When MgHg4O5 (I-4m2) is calculated with r2SCAN+rVV10, the net moment is 0.0 μB per atom.

When L12 Co3Ta is calculated with r2SCAN, the net moment is 0.5 μB per atom.

We ran HSE06 on orthorhombic STe4Zn5 (Imm2, No. 44) and found that its net moment is 0.0 μB per atom.

We ran r2SCAN on cubic protactinium hafnium nitride (Pa15HfN16) (Im-3m, No. 229) and found that its net moment is 0.0 μB per atom.

We ran r2SCAN+rVV10 on AgBiBr4 (P2/m) and found that its net moment is 0.0 μB per atom.

We ran r2SCANh on Y3BiO6 (R-3) and found that its net moment is 0.0 μB per atom.

We ran optB86b-vdW on orthorhombic silver mercury bromide (AgHgBr3) (Cmc21, No. 36) and found that its net moment is 0.0 μB per atom.

When orthorhombic AsS3Sb (Pnma, No. 62) is calculated with r2SCAN+rVV10, the net moment is 0.0 μB per atom.